First-principles data

At the DFT-PBEsol level, α-CuInSe$_2$ (+5.4% shear strain between [001] and [100]) shows an E$_{strained}$ − E$_{unstrained}$ of 6.975 meV/atom and a stress in shear of 1.726 GPa. According to vdW-DF2, ordered Sn$_{0.4}$Ge$_{0.6}$Se (space group Immm) (+3% biaxial strain in the (001) plane, other dimensions held) has an E$_{strained}$ − E$_{unstrained}$ of 14.77 meV/atom and an average in-plane normal stress (+ tensile, − compressive) of 2.691 GPa. According to PET-MAD-S 1.6 (machine-learned potential), Cu4Hg2SiGeS4Se4 (space group P1) (-1.6% biaxial strain in the (010) plane) has an E$_{strained}$ − E$_{unstrained}$ of 4.209 meV/atom and an average in-plane normal stress (+ tensile, − compressive) of -2.015 GPa. According to PET-OMAD-S (machine-learned potential), sigma-Ta2Al (space group P42/mnm) (+3.6% biaxial strain in the (110) plane, other dimensions held) has an E$_{strained}$ − E$_{unstrained}$ of 50.05 meV/atom and an average in-plane normal stress (+ tensile, − compressive) of 12.31 GPa. According to DFT-PBEsol, ordered In$_{0.8}$Al$_{0.2}$P$_{0.8}$Sb$_{0.2}$ (space group R3m) (+1% uniaxial strain along [0001]) has an E$_{strained}$ − E$_{unstrained}$ of 0.814 meV/atom and a uniaxial stress (+ tensile, − compressive) of 1.025 GPa. At the DFT-r2SCAN level, cubic K$_3$AlF$_6$ (+2% biaxial strain in the (001) plane, other dimensions held) shows an E$_{strained}$ − E$_{unstrained}$ of 3.418 meV/atom and an average in-plane normal stress (+ tensile, − compressive) of 2.191 GPa. According to SevenNet-0 (machine-learned potential), SrPbGe2O6 (space group Fm-3m) (+0.75% uniaxial strain along [111]) has an E$_{strained}$ − E$_{unstrained}$ of 0.580 meV/atom and a uniaxial stress (+ tensile, − compressive) of 2.118 GPa. According to PET-MAD-S 1.6 (machine-learned potential), intermetallic ScWMo$_4$ (space group C2/m) (+2% uniaxial strain along [001]) has an E$_{strained}$ − E$_{unstrained}$ of 4.991 meV/atom and a uniaxial stress (+ tensile, − compressive) of 4.922 GPa. At the rigid-ion Morse (force field) level, barium aluminum oxide (BaAl$_4$O$_7$) (space group C2/c) (+2.4% uniaxial strain along [001]) shows an E$_{strained}$ − E$_{unstrained}$ of 2.746 meV/atom and a uniaxial stress (+ tensile, − compressive) of 2.881 GPa. At the SevenNet-0 (machine-learned potential) level, barium chromium oxide (Ba$_3$Cr$_2$O$_8$) (space group R-3m) (+2.25% biaxial strain in the (10-10) plane) shows an E$_{strained}$ − E$_{unstrained}$ of 3.261 meV/atom and an average in-plane normal stress (+ tensile, − compressive) of 1.274 GPa. At the rigid-ion Morse (force field) level, Mg2ZnO3 (space group I4/mmm) (+0.5% biaxial strain in the (100) plane) shows an E$_{strained}$ − E$_{unstrained}$ of 0.499 meV/atom and an average in-plane normal stress (+ tensile, − compressive) of 1.719 GPa. At the SevenNet-0 (machine-learned potential) level, rhombohedral LaFeO3 (space group R-3c) (-1% uniaxial strain along [11-20]) (remark: doubtful) shows an E$_{strained}$ − E$_{unstrained}$ of -0.477 meV/atom and a uniaxial stress (+ tensile, − compressive) of -1.435 GPa.